Calculated properties

| crystal | symmetry | case | theory | result |
|---|---|---|---|---|
| Y2SbO2 | P-3m1 | - | r²SCAN+rVV10, for the best-conducting or the mean polarisation | photon energy for an interband contribution of 1 to the imaginary permittivity (light polarized along the best-conducting direction or polarization-averaged) 0.91 eV; lowest plasmon energy ħω_p (highest-conductivity or averaged polarization) 2.57 eV |
| sodium gallium nitride (Na2Ga3N3) | P3m1 | - | r²SCAN, for the best-conducting or the mean polarisation | photon energy for an interband contribution of 1 to the imaginary permittivity (light polarized along the best-conducting direction or polarization-averaged) 0.33 eV; lowest plasmon energy ħω_p (highest-conductivity or averaged polarization) 1.72 eV |
| silver zinc chloride (Ag2ZnCl6) | C2 | - | r²SCAN+rVV10, for the best-conducting or the mean polarisation | photon energy for an interband contribution of 1 to the imaginary permittivity (light polarized along the best-conducting direction or polarization-averaged) 0.59 eV; lowest plasmon energy ħω_p (highest-conductivity or averaged polarization) 2.89 eV |
| barium boride (BaB6) | Pm-3m | - | r²SCAN, for the best-conducting or the mean polarisation | photon energy for an interband contribution of 1 to the imaginary permittivity (light polarized along the best-conducting direction or polarization-averaged) 1.75 eV |
| lithium zirconium selenide (LiZrSe2) | P-3m1 | - | r²SCAN+rVV10, for the best-conducting or the mean polarisation | photon energy for an interband contribution of 1 to the imaginary permittivity (light polarized along the best-conducting direction or polarization-averaged) 0.56 eV; lowest plasmon energy ħω_p (highest-conductivity or averaged polarization) 1.59 eV |
| sodium copper oxide (NaCu2O3) | Cmmm | - | r²SCAN, for the best-conducting or the mean polarisation | photon energy for an interband contribution of 1 to the imaginary permittivity (light polarized along the best-conducting direction or polarization-averaged) 0.56 eV |
| calcium platinum phosphide (CaPtP) | Pmc2_1 | - | r²SCAN+rVV10, for the best-conducting or the mean polarisation | photon energy for an interband contribution of 1 to the imaginary permittivity (light polarized along the best-conducting direction or polarization-averaged) 0.90 eV |
| YHCl | R-3m | - | r²SCAN+rVV10, for the best-conducting or the mean polarisation | photon energy for an interband contribution of 1 to the imaginary permittivity (light polarized along the best-conducting direction or polarization-averaged) 0.35 eV; lowest plasmon energy ħω_p (highest-conductivity or averaged polarization) 3.61 eV |
| sodium bismuth niobium sulfide (NaBiNb2S4) | R-3m | - | r²SCAN+rVV10, for the best-conducting or the mean polarisation | photon energy for an interband contribution of 1 to the imaginary permittivity (light polarized along the best-conducting direction or polarization-averaged) 0.45 eV; lowest plasmon energy ħω_p (highest-conductivity or averaged polarization) 3.84 eV |
| NaSn2As2 | R-3m | - | r²SCAN+rVV10, for the best-conducting or the mean polarisation | photon energy for an interband contribution of 1 to the imaginary permittivity (light polarized along the best-conducting direction or polarization-averaged) 0.82 eV; lowest plasmon energy ħω_p (highest-conductivity or averaged polarization) 0.64 eV |
| rubidium yttrium iodide (RbYI3) | P6_3/mmc | - | r²SCAN+rVV10, for the best-conducting or the mean polarisation | photon energy for an interband contribution of 1 to the imaginary permittivity (light polarized along the best-conducting direction or polarization-averaged) 0.45 eV; lowest plasmon energy ħω_p (highest-conductivity or averaged polarization) 1.67 eV |
| thallium promethium iodide (TlPm2I2) | R-3m | wavelength: 530, thickness: 10 | r²SCAN, for the best-conducting or the mean polarisation | photon energy for an interband contribution of 1 to the imaginary permittivity (light polarized along the best-conducting direction or polarization-averaged) 0.51 eV |
| TlIBr | I-4m2 | - | r²SCAN+rVV10, for the best-conducting or the mean polarisation | photon energy for an interband contribution of 1 to the imaginary permittivity (light polarized along the best-conducting direction or polarization-averaged) 4.45 eV; lowest plasmon energy ħω_p (highest-conductivity or averaged polarization) 3.45 eV |
| RbPd4Si4 | I4/m | - | r²SCAN, for the best-conducting or the mean polarisation | photon energy for an interband contribution of 1 to the imaginary permittivity (light polarized along the best-conducting direction or polarization-averaged) 0.61 eV; lowest plasmon energy ħω_p (highest-conductivity or averaged polarization) 11.99 eV |
| lutetium hydride (LuH3) | P6_3/mmc | - | r²SCAN+rVV10, for the best-conducting or the mean polarisation | photon energy for an interband contribution of 1 to the imaginary permittivity (light polarized along the best-conducting direction or polarization-averaged) 2.04 eV; lowest plasmon energy ħω_p (highest-conductivity or averaged polarization) 0.94 eV |
| magnesium beryllium nitride (MgBeN) | R-3m | - | r²SCAN+rVV10, for the best-conducting or the mean polarisation | photon energy for an interband contribution of 1 to the imaginary permittivity (light polarized along the best-conducting direction or polarization-averaged) 0.63 eV; lowest plasmon energy ħω_p (highest-conductivity or averaged polarization) 3.37 eV |
| 3R-CaSi2 | R-3m | - | r²SCAN+rVV10, for the best-conducting or the mean polarisation | photon energy for an interband contribution of 1 to the imaginary permittivity (light polarized along the best-conducting direction or polarization-averaged) 0.76 eV; lowest plasmon energy ħω_p (highest-conductivity or averaged polarization) 0.66 eV |
| YTeSe | Cmcm | - | r²SCAN+rVV10, for the best-conducting or the mean polarisation | photon energy for an interband contribution of 1 to the imaginary permittivity (light polarized along the best-conducting direction or polarization-averaged) 0.66 eV; lowest plasmon energy ħω_p (highest-conductivity or averaged polarization) 2.34 eV |
| In2Te | P-3m1 | - | r²SCAN+rVV10, for the best-conducting or the mean polarisation | photon energy for an interband contribution of 1 to the imaginary permittivity (light polarized along the best-conducting direction or polarization-averaged) 0.36 eV; lowest plasmon energy ħω_p (highest-conductivity or averaged polarization) 12.64 eV |
| KMo3S3 | P63/m | - | r²SCAN+rVV10, for the best-conducting or the mean polarisation | photon energy for an interband contribution of 1 to the imaginary permittivity (light polarized along the best-conducting direction or polarization-averaged) 2.04 eV; lowest plasmon energy ħω_p (highest-conductivity or averaged polarization) 0.85 eV |
| thallium palladium selenide (Tl2PdSe2) | Pbam | - | r²SCAN+rVV10, for the best-conducting or the mean polarisation | photon energy for an interband contribution of 1 to the imaginary permittivity (light polarized along the best-conducting direction or polarization-averaged) 0.66 eV |
| intermetallic LiMg2Ga | P6_3/mmc | - | r²SCAN, for the best-conducting or the mean polarisation | photon energy for an interband contribution of 1 to the imaginary permittivity (light polarized along the best-conducting direction or polarization-averaged) 0.48 eV; lowest plasmon energy ħω_p (highest-conductivity or averaged polarization) 11.79 eV |
| lithium yttrium sulfide (Li2YS2) | P6_3/mmc | - | r²SCAN+rVV10, for the best-conducting or the mean polarisation | photon energy for an interband contribution of 1 to the imaginary permittivity (light polarized along the best-conducting direction or polarization-averaged) 1.32 eV |
| rubidium lutetium iodide (RbLuI3) | P6_3/mmc | - | r²SCAN+rVV10, for the best-conducting or the mean polarisation | photon energy for an interband contribution of 1 to the imaginary permittivity (light polarized along the best-conducting direction or polarization-averaged) 0.51 eV; lowest plasmon energy ħω_p (highest-conductivity or averaged polarization) 1.69 eV |
| strontium copper oxide (SrCuO2) | Cmcm | - | r²SCAN, for the best-conducting or the mean polarisation | photon energy for an interband contribution of 1 to the imaginary permittivity (light polarized along the best-conducting direction or polarization-averaged) 3.35 eV; lowest plasmon energy ħω_p (highest-conductivity or averaged polarization) 2.81 eV |
| Mg2B3C | Pmm2 | - | r²SCAN, for the best-conducting or the mean polarisation | photon energy for an interband contribution of 1 to the imaginary permittivity (light polarized along the best-conducting direction or polarization-averaged) 4.33 eV; lowest plasmon energy ħω_p (highest-conductivity or averaged polarization) 2.46 eV |
| magnesium antimonide (Mg2Sb) | F-43m | - | r²SCAN, for the best-conducting or the mean polarisation | photon energy for an interband contribution of 1 to the imaginary permittivity (light polarized along the best-conducting direction or polarization-averaged) 0.95 eV; lowest plasmon energy ħω_p (highest-conductivity or averaged polarization) 1.40 eV |
| mercury tantalum fluoride (Hg3TaF6) | P-31m | - | r²SCAN, for the best-conducting or the mean polarisation | photon energy for an interband contribution of 1 to the imaginary permittivity (light polarized along the best-conducting direction or polarization-averaged) 6.86 eV; lowest plasmon energy ħω_p (highest-conductivity or averaged polarization) 3.91 eV |
| potassium selenide (KSe) | P6_3/m | - | r²SCAN, for the best-conducting or the mean polarisation | photon energy for an interband contribution of 1 to the imaginary permittivity (light polarized along the best-conducting direction or polarization-averaged) 3.48 eV; lowest plasmon energy ħω_p (highest-conductivity or averaged polarization) 1.73 eV |
| Na4SnSb3 | Pmm2 | - | r²SCAN+rVV10, for the best-conducting or the mean polarisation | photon energy for an interband contribution of 1 to the imaginary permittivity (light polarized along the best-conducting direction or polarization-averaged) 3.30 eV; lowest plasmon energy ħω_p (highest-conductivity or averaged polarization) 1.45 eV |
| strontium tantalum nitride (SrTaN2) | R-3m | - | r²SCAN, for the best-conducting or the mean polarisation | photon energy for an interband contribution of 1 to the imaginary permittivity (light polarized along the best-conducting direction or polarization-averaged) 0.73 eV |
| sodium tantalum sulfide (NaTa3S6) | R32 | - | r²SCAN+rVV10, for the best-conducting or the mean polarisation | photon energy for an interband contribution of 1 to the imaginary permittivity (light polarized along the best-conducting direction or polarization-averaged) 2.35 eV; lowest plasmon energy ħω_p (highest-conductivity or averaged polarization) 1.12 eV |